Computed values

polar dissociation of an isolated C2H5I molecule by electron impact to isomerized CH2ICH2⁺ and H⁻, parent molecule: iodoethane
functional: PBE0-D3(BJ)//ωB97X-D3(BJ)
remark: not checked against measurements
reaction threshold energy from thermochemistry at 0 K: 10.71 eV

ion-pair production in the gas phase (e + IrOF4 → IrOF3⁺ + F⁻ + e)
functional: CCSD(T)//ωB97X-D3(BJ)
remark: not checked against measurements; some of this molecule's thresholds have a large triples correction
reaction threshold energy from thermochemistry at 0 K: 10.60 eV

dissociative attachment of a free electron to ReI5 (gas phase, products ReI4⁻ and I)
functional: r2SCAN-D4//ωB97X-D3(BJ)
remark: not checked against measurements
reaction threshold energy from thermochemistry at 0 K: -1.59 eV

gas-phase ion-pair formation e⁻ + nPrCHO → nPr⁺ (rearranged) + HCO⁻ + e⁻, parent molecule: butanal
functional: PBE0-D3(BJ)//ωB97X-D3(BJ)
remark: not checked against measurements
reaction threshold energy from thermochemistry at 0 K: 10.45 eV

gas-phase dissociative ionization e⁻ + In(CH2SiMe3)Cl2 → In(CH2SiMe3)Cl⁺ + Cl + 2 e⁻
functional: B2GP-PLYP-D3(BJ)//ωB97X-D3(BJ)
remark: not checked against measurements
reaction threshold energy from thermochemistry at 0 K: 10.47 eV

the gas-phase dissociative ionization e⁻ + GeCl2(NH3) → GeCl2 + NH3⁺ + 2 e⁻
functional: PBE0-D3(BJ)//ωB97X-D3(BJ)
remark: not checked against measurements
reaction threshold energy from thermochemistry at 0 K: 10.90 eV

gas-phase dissociative electron attachment e⁻ + PhPO3H2 → Ph⁻ + PO(OH)2, parent molecule: phenylphosphonic acid
functional: r2SCAN-D4//ωB97X-D3(BJ)
remark: not checked against measurements
reaction threshold energy from thermochemistry at 0 K: 3.12 eV

gas-phase ion-pair formation e⁻ + SnMe2(NMe2) → SnMe2⁺ + NMe2⁻ + e⁻
functional: r2SCAN-D4//ωB97X-D3(BJ)
remark: not checked against measurements
reaction threshold energy from thermochemistry at 0 K: 8.73 eV

gas-phase dissociative electron attachment e⁻ + BCl(NMe2) → BCl⁻ + NMe2
functional: ωB97M-V//ωB97X-D3(BJ)
remark: not checked against measurements
reaction threshold energy from thermochemistry at 0 K: 3.69 eV

gas-phase dissociative ionization e⁻ + Al(nBu)Cl2 → Al(nBu)Cl + Cl⁺ + 2 e⁻
functional: PBE0-D3(BJ)//ωB97X-D3(BJ)
remark: not checked against measurements
reaction threshold energy from thermochemistry at 0 K: 17.97 eV

dissociative electron ionisation of isolated MoO(OH) (products: MoO, OH⁺, 2 e⁻)
functional: PBE0-D3(BJ)//ωB97X-D3(BJ)
remark: not checked against measurements
reaction threshold energy from thermochemistry at 0 K: 17.78 eV

gas-phase dissociative ionization e⁻ + SnCl3(NEtMe) → SnCl2(NEtMe)⁺ + Cl + 2 e⁻
functional: r2SCAN-D4//ωB97X-D3(BJ)
remark: not checked against measurements
reaction threshold energy from thermochemistry at 0 K: 11.15 eV